Q: What does DFT-PBEsol give for the 16-formula-unit anatase TiO₂ cell containing 2 Dy_Ti and 1 oxygen vacancy (V_O) (most stable ordering identified (P1), optimized at zero stress, undistorted anatase axes labeled so that a ≤ b, single-domain state at 0 K and fixed strain) (remark: the same calculation in r2SCAN+rVV10 missed its lab check; the anatase cell is probably only metastable; functionals disagree on whether it's polar; the cell is polar, so this may be a frozen ferroelectric's response)?
A: The lowest principal static permittivity is 24.2, the middle principal static permittivity is 47.8 and the highest principal static permittivity is 55.2.

Task: estimate the r²SCAN+rVV10 with PBEsol's Born charges and ε∞ result for anatase TiO2 with 2 Zr for Ti in 8 formula units (one quasi-random cell, stress-free, space group P-1, the ideal anatase cell's axes a ≤ b, single domain at 0 K and fixed strain) (remark: this method missed its lab check).
Answer: lowest principal static permittivity 23.1, middle principal static permittivity 50.1 and highest principal static permittivity 79.2

Task: estimate the DFT-PBEsol result for perovskite-type GdScO₃ (single-domain (001) film, 0% biaxial epitaxial strain, Pnma, a_pc ≤ b_pc, at 0 K and constant strain) (remark: not checked against measurements; functionals give different space groups).
Answer: lowest principal static permittivity 22.4, middle principal static permittivity 26.1 and highest principal static permittivity 28.5

Task: estimate the DFT (LDA) result for anatase TiO2 with 2 B for Ti and 1 O vacancy in 12 formula units (lowest arrangement found, stress-free, space group P1, the ideal anatase cell's axes a ≤ b, single domain at 0 K and fixed strain) (remark: the same calculation in r2SCAN+rVV10 missed its lab check).
Answer: lowest principal static permittivity 18.9, middle principal static permittivity 31.8 and highest principal static permittivity 33.6

Task: estimate the DFT-PBEsol result for perovskite LaAlO3 ((001) film at 0% biaxial strain, space group P-1, pseudocubic axes a ≤ b, single domain at 0 K and fixed strain) (remark: not checked against measurements; its symmetry isn't settled).
Answer: lowest principal static permittivity 25.0, middle principal static permittivity 26.7 and highest principal static permittivity 29.1

Task: estimate the DFT (LDA) result for rock-salt MgO with 1 Be for Mg in 16 formula units ((001) film clamped to the lattice of VN, space group Cm, pseudocubic axes a ≤ b, single domain at 0 K and fixed strain) (remark: the same calculation in r2SCAN+rVV10 missed its lab check; r2SCAN+rVV10 misses the rise in permittivity seen in real (Be,Mg)O films).
Answer: lowest principal static permittivity 9.86, middle principal static permittivity 10.9 and highest principal static permittivity 13.0

Q: What does DFT-PBEsol give for perovskite SrZrO3 with 6 Ba for Sr in 8 formula units (one quasi-random cell, stress-free, space group P21/m, pseudocubic axes a ≤ b ≤ c, single domain at 0 K and fixed strain) (remark: the same calculation in r2SCAN+rVV10 missed its lab check)?
A: The lowest principal static permittivity is 43.8, the middle principal static permittivity is 54.6 and the highest principal static permittivity is 57.0.

Task: estimate the r²SCAN+rVV10 with PBEsol's Born charges and ε∞ result for perovskite SrTiO3 ((111) film clamped to the lattice of CaRuO3, space group P-1, pseudocubic axes a ≤ b ≤ c, single domain at 0 K and fixed strain) (remark: this method missed its lab check; functionals disagree over twofold along one direction; omits the quantum motion that keeps real SrTiO3 non-polar).
Answer: lowest principal static permittivity 187, middle principal static permittivity 218 and highest principal static permittivity 439

Q: What does r²SCAN+rVV10 with PBEsol's Born charges and ε∞ give for rock-salt MgO with 4 Be for Mg in 16 formula units (one quasi-random cell, (111) film at 0% biaxial strain, space group P1, pseudocubic axes a ≤ b ≤ c, single domain at 0 K and fixed strain) (remark: this method missed its lab check; for one orientation of the dopants; r2SCAN+rVV10 misses the rise in permittivity seen in real (Be,Mg)O films)?
A: The lowest principal static permittivity is 8.69, the middle principal static permittivity is 9.09 and the highest principal static permittivity is 11.0.

Q: What does DFT-PBEsol give for rutile-structured TiO₂ with Ti-site Hf substitution (1 in 8 f.u.) ((001) film at +2% biaxial strain, space group P1, the ideal rutile cell's axes a ≤ b, single domain at 0 K and fixed strain) (remark: the same calculation in r2SCAN+rVV10 missed its lab check; functionals disagree on how polar it is; the cell is polar, so this may be a frozen ferroelectric's response; undoped rutile TiO2 comes out much too soft)?
A: The lowest principal static permittivity is 158, the middle principal static permittivity is 199 and the highest principal static permittivity is 285.

Q: What does r²SCAN+rVV10 with PBEsol's Born charges and ε∞ give for rutile-phase TiO₂ ((110) film clamped to the lattice of MoO2, space group Imma, the ideal rutile cell's axes a ≤ b, single domain at 0 K and fixed strain) (remark: this method missed its lab check; undoped rutile TiO2 comes out much too soft)?
A: The lowest principal static permittivity is 37.1, the middle principal static permittivity is 68.8 and the highest principal static permittivity is 88.2.

Q: What does r²SCAN+rVV10 with PBEsol's Born charges and ε∞ give for perovskite SrTiO3 with 1 Bi for Sr and 1 Na for Sr in 4 formula units (lowest arrangement found, stress-free, space group Pm, pseudocubic axes a ≤ b ≤ c, single domain at 0 K and fixed strain) (remark: this method missed its lab check; the cell is polar, so this may be a frozen ferroelectric's response; omits the quantum motion that keeps real SrTiO3 non-polar)?
A: The lowest principal static permittivity is 29.8, the middle principal static permittivity is 65.6 and the highest principal static permittivity is 74.3.

Task: estimate the r²SCAN+rVV10 with PBEsol's Born charges and ε∞ result for rutile TiO2 with 2 Ca for Ti and 2 O vacancies in 8 formula units (lowest arrangement found, stress-free, space group Ima2, the ideal rutile cell's axes a ≤ b, single domain at 0 K and fixed strain) (remark: this method missed its lab check; the rutile cell is probably only metastable; the rutile cell is partly reconstructed; undoped rutile TiO2 comes out much too soft).
Answer: lowest principal static permittivity 10.6, middle principal static permittivity 29.1 and highest principal static permittivity 30.5

Q: What does DFT-PBEsol give for rutile-structured TiO₂ with Ti-site Hf substitution (1 in 8 f.u.) ((110) film clamped to the lattice of SnO2, space group P1, the ideal rutile cell's axes a ≤ b, single domain at 0 K and fixed strain) (remark: the same calculation in r2SCAN+rVV10 missed its lab check; functionals give different space groups; for one orientation of the dopants; the cell is polar, so this may be a frozen ferroelectric's response; undoped rutile TiO2 comes out much too soft)?
A: The lowest principal static permittivity is 55.8, the middle principal static permittivity is 70.1 and the highest principal static permittivity is 230.

Task: estimate the DFT-PBEsol result for rutile TiO2 with 5 Ge for Ti in 8 formula units (one quasi-random cell, stress-free, space group Immm, the ideal rutile cell's axes a ≤ b, single domain at 0 K and fixed strain) (remark: the same calculation in r2SCAN+rVV10 missed its lab check; undoped rutile TiO2 comes out much too soft).
Answer: lowest principal static permittivity 25.4, middle principal static permittivity 47.6 and highest principal static permittivity 48.0

Task: estimate the DFT (LDA) result for Sr-site-substituted SrTiO₃ in the perovskite structure (4 Ca per 8 f.u.) (one quasi-random cell, (110) film clamped to the lattice of SrRuO3, space group Pm, pseudocubic axes a ≤ b, single domain at 0 K and fixed strain) (remark: the same calculation in r2SCAN+rVV10 missed its lab check; the perovskite cell's tilts and polarity may come from its cation order; a very soft mode makes the permittivity uncertain normal to the film; functionals give different space groups; for one orientation of the dopants; the cell is polar, so this may be a frozen ferroelectric's response; omits the quantum motion that keeps real SrTiO3 non-polar).
Answer: lowest principal static permittivity 45.0, middle principal static permittivity 212 and highest principal static permittivity 436

Q: What does DFT-PBEsol give for oxygen-deficient La-doped rutile TiO₂ (2 Ti-site La and 1 O vacancy in 12 f.u.) (configuration: lowest energy found, geometry: stress-free, space group: P1, axes: ideal rutile with a ≤ b, single domain, 0 K, fixed strain) (remark: the same calculation in r2SCAN+rVV10 missed its lab check; the rutile cell is probably only metastable; the rutile cell is partly reconstructed; the rutile cell can't hold a distortion that may lower it; the cell is polar, so this may be a frozen ferroelectric's response; undoped rutile TiO2 comes out much too soft)?
A: The lowest principal static permittivity is 37.0, the middle principal static permittivity is 39.2 and the highest principal static permittivity is 76.4.

Q: What does r²SCAN+rVV10 with PBEsol's Born charges and ε∞ give for a (111) superlattice of perovskite SrTiO3 and BaTiO3 (1 and 1 cation planes in turn, stress-free, space group R3m, pseudocubic axes a ≤ b ≤ c, single domain at 0 K and fixed strain) (remark: this method missed its lab check; functionals disagree over twofold along one direction; the cell is polar, so this may be a frozen ferroelectric's response; omits the quantum motion that keeps real SrTiO3 non-polar)?
A: The lowest principal static permittivity is 60.6, the middle principal static permittivity is 132 and the highest principal static permittivity is 132.

Q: What does r²SCAN+rVV10 with PBEsol's Born charges and ε∞ give for perovskite-type NdScO₃ (Pnma, relaxed to zero stress, pseudocubic a ≤ b ≤ c, monodomain, T = 0 K, strain held fixed)?
A: The lowest principal static permittivity is 22.2, the middle principal static permittivity is 23.9 and the highest principal static permittivity is 25.7.

Task: estimate the DFT-PBEsol result for rutile-structured TiO₂ with Ti-site Hf substitution (3 in 8 f.u.) (one quasi-random cell, stress-free, space group Imm2, the ideal rutile cell's axes a ≤ b, single domain at 0 K and fixed strain) (remark: the same calculation in r2SCAN+rVV10 missed its lab check; the cell is polar, so this may be a frozen ferroelectric's response; undoped rutile TiO2 comes out much too soft).
Answer: lowest principal static permittivity 39.2, middle principal static permittivity 85.4 and highest principal static permittivity 85.7

Q: What does DFT-PBEsol give for rutile-structured TiO₂ with Ti-site Hf substitution (1 in 8 f.u.) (film orientation (110), coherent with MoO₂ substrate, space group Cm (No. 8), ideal rutile basis with a ≤ b, single domain, temperature 0 K, constant strain) (remark: the same calculation in r2SCAN+rVV10 missed its lab check; for one orientation of the dopants; the cell is polar, so this may be a frozen ferroelectric's response; undoped rutile TiO2 comes out much too soft)?
A: The lowest principal static permittivity is 31.4, the middle principal static permittivity is 82.7 and the highest principal static permittivity is 90.4.

Q: What does DFT-PBEsol give for rutile TiO₂–GeO₂ with (101) superlattice ordering (2 then 1 cation planes per repeat, cell relaxed to zero stress and then held fixed, P21/c symmetry, axes referred to ideal rutile, one domain, 0 K) (remark: the same calculation in r2SCAN+rVV10 missed its lab check; undoped rutile TiO2 comes out much too soft)?
A: The lowest principal static permittivity is 34.6, the middle principal static permittivity is 37.8 and the highest principal static permittivity is 47.3.

Q: What does DFT (LDA) give for the Ca₂TiO₄ member of the Ruddlesden-Popper homologous series ((001) film at -2% biaxial strain, space group Pbca, the ideal Ruddlesden-Popper cell's axes a ≤ b, single domain at 0 K and fixed strain) (remark: the same calculation in r2SCAN+rVV10 missed its lab check)?
A: The lowest principal static permittivity is 18.6, the middle principal static permittivity is 49.8 and the highest principal static permittivity is 66.1.

Q: What does DFT (LDA) give for rutile-structured TiO₂ with Ti-site Zr substitution (1 in 8 f.u.) ((110) film at -2% biaxial strain, space group Imm2, the ideal rutile cell's axes a ≤ b, single domain at 0 K and fixed strain) (remark: the same calculation in r2SCAN+rVV10 missed its lab check; for one orientation of the dopants; the cell is polar, so this may be a frozen ferroelectric's response; undoped rutile TiO2 comes out much too soft)?
A: The lowest principal static permittivity is 71.3, the middle principal static permittivity is 90.2 and the highest principal static permittivity is 113.